compound, symmetry, case, theory, remark, result
La4Al3FeC4N4, I-42m, -, HSE06, -, mean density of states in a window of roughly ±0.4 eV centred on EF 0.134 states/eV per atom; spin polarisation of the electronic states near the Fermi level -51.25 %; maximum local spin moment 2.582 μB
AgCuHgSnTe4, I-4, "neutral Hg-on-Cu antisite, 32-atom cell, from the pure elements", r2SCAN+rVV10, doubtful, formation energy E_f 0.32 eV
MgTaN2, I41/amd, "(101) surface, 7.7 Å film", PBEsol, doubtful, electron work function 2.72 eV
Rh₃GeBi₂, Cmc2₁, -, optB88-vdW, -, computed band-gap energy 0.00 eV
tetragonal lanthanum vanadate, I4₁/amd, "Pt_V, x_Pt = 25%", HSE06, -, "length of lattice vector a 7.471 Å; lattice parameter c 6.648 Å; ⟨dNN⟩ (dopant site, 4-fold coordination) 1.859 Å; atomic volume change ΔΩ/Ω0 2.276 %"
Ag₁₁CuSn₃Sb, Pmm2, "Agᵢ⁰, 32 atoms per supercell", r2SCAN, -, mean density of states in a window of roughly ±0.4 eV centred on EF 0.241 states/eV per atom
Fe7Co, I4/mmm, "Pt substituting for Fe (site 1 of 3), 1 in 28", PBEsol+DMFT, -, highest long-lived on-site d-electron moment in the paramagnetic (PM) phase 1.980 μB; maximum instantaneous local moment of a d shell 2.441 μB
Ca3ScCu3Au, I4/mmm, -, r2SCAN, -, mean density of states in a window of roughly ±0.4 eV centred on EF 0.657 states/eV per atom; alloy formation enthalpy from the P4/mmm parent compounds Ca₃ScAu₄ and Ca₃ScCu₄ 7.713 meV/atom
La₂HfRh₄Ge₃, P-4m2, "Hf_Rh⁰ (site 2 of 3), 30 atoms per supercell", optB88-vdW, -, mean density of states in a window of roughly ±0.4 eV centred on EF 0.644 states/eV per atom
ordered Cd₀.₂₅Hg₀.₇₅Sn₀.₅Si₀.₅P₂, C2, -, PET-MAD-S 1.6 (machine-learned potential), -, GH 31.85 GPa; E_VRH 82.56 GPa; ω_max(Γ) of the simulation cell 499.4 cm^-1; alloy formation enthalpy from the Ama2 parent compounds Hg₂SnSiP₄ and Cd₂SnSiP₄ 0.157 meV/atom; ν_VRH 0.296; isotropic aggregate VP 4.436 km s⁻¹
alpha-La₂W₂O₉, -, "Ta_W (5-fold site), 1 out of 4", HSE06, -, computed largest spacing between adjacent energy levels near the Fermi level 2.442 eV; computed electronic gap between occupied and empty levels 2.217 eV; total magnetic moment per cell 1 μB; maximum local spin moment 0.539 μB
PtPd₃, I4/mmm, -, r2SCAN, -, mean density of states in a window of roughly ±0.4 eV centred on EF 1.619 states/eV per atom